Computed values

1. Ho(OH)2Cl (space group P21/m): HSE06 electronic permittivity 3.24, refractive index 1.80, birefringence 0.062, reflectance below the gap 0.082, electronic polarisability 7.01 Å³ per formula unit
2. Ag2HfF7 (space group C2/c): r2SCAN and HSE06 electronic permittivity 5.41, ionic permittivity 9.67, refractive index 2.33, birefringence 1.553, reflectance below the gap 0.159, electronic polarisability 16.9 Å³ per formula unit
3. Cu4Mo5O17 (space group P-1): r²SCAN electronic permittivity 8.89, ionic permittivity 8.26, refractive index 2.98, birefringence 0.361, reflectance below the gap 0.248, electronic polarisability 54.0 Å³ per formula unit
4. Cs2KMn(CN)6 (space group P21/c): HSE06 electronic permittivity 2.31, refractive index 1.52, birefringence 0.018, reflectance below the gap 0.043, electronic polarisability 25.7 Å³ per formula unit
5. Ag2Mo3Te3O16 (space group C2): HSE06 electronic permittivity 4.38, refractive index 2.09, birefringence 0.106, reflectance below the gap 0.125, electronic polarisability 43.3 Å³ per formula unit
6. ZnInGaTe<sub>2</sub>Se<sub>2</sub> (space group No. 5): HSE06 electronic permittivity 7.39, refractive index 2.72, birefringence 0.045, reflectance below the gap 0.214, electronic polarisability 32.7 Å³ per formula unit
7. BiScGeO<sub>5</sub> (space group No. 15): HSE06 electronic permittivity 4.35, refractive index 2.09, birefringence 0.050, reflectance below the gap 0.124, electronic polarisability 13.4 Å³ per formula unit
8. SrSn(PO<sub>4</sub>)<sub>2</sub> (space group No. 15): HSE06 electronic permittivity 2.68, refractive index 1.64, birefringence 0.017, reflectance below the gap 0.059, electronic polarisability 13.8 Å³ per formula unit
9. Sr<sub>3</sub>P<sub>4</sub> (space group No. 43): r2SCAN and r2SCAN+rVV10 electronic permittivity 8.33, ionic permittivity 5.97, refractive index 2.89, birefringence 0.392, reflectance below the gap 0.236, electronic polarisability 30.5 Å³ per formula unit
10. BaSr<sub>2</sub>GaO<sub>4</sub>F (space group No. 140): HSE06 electronic permittivity 3.30, refractive index 1.82, birefringence 0.002, reflectance below the gap 0.084, electronic polarisability 14.1 Å³ per formula unit
11. Sr<sub>2</sub>Zn<sub>3</sub>(PO<sub>4</sub>)<sub>2</sub>(TeO<sub>3</sub>)<sub>2</sub> (space group No. 14): r²SCAN (remark: has imaginary modes) electronic permittivity 3.33, refractive index 1.82, birefringence 0.114, reflectance below the gap 0.085, electronic polarisability 32.7 Å³ per formula unit, highest polar longitudinal frequency 1127 cm-1
12. SrHf(AsO<sub>4</sub>)<sub>2</sub> (space group No. 12): r²SCAN (remark: has imaginary modes) electronic permittivity 3.06, refractive index 1.75, birefringence 0.022, reflectance below the gap 0.074, electronic polarisability 17.3 Å³ per formula unit, highest polar longitudinal frequency 956 cm-1
13. kröhnkite-type Na<sub>2</sub>Fe(SO<sub>4</sub>)<sub>2</sub>·2H<sub>2</sub>O: HSE06 electronic permittivity 2.42, refractive index 1.56, birefringence 0.022, reflectance below the gap 0.047, electronic polarisability 14.8 Å³ per formula unit
14. MgHfMoO6 (space group P42nm): HSE06 electronic permittivity 4.89, refractive index 2.21, birefringence 0.070, reflectance below the gap 0.142, electronic polarisability 13.9 Å³ per formula unit
15. Li<sub>2</sub>WO<sub>3</sub>(TeO<sub>3</sub>) (space group No. 14): r²SCAN electronic permittivity 3.82, ionic permittivity 10.4, refractive index 1.96, birefringence 0.195, reflectance below the gap 0.104, electronic polarisability 14.1 Å³ per formula unit
16. half-Heusler YAuSn (space group No. 216): HSE06 electronic permittivity 18.4, refractive index 4.29, birefringence 0.000, reflectance below the gap 0.387, electronic polarisability 15.3 Å³ per formula unit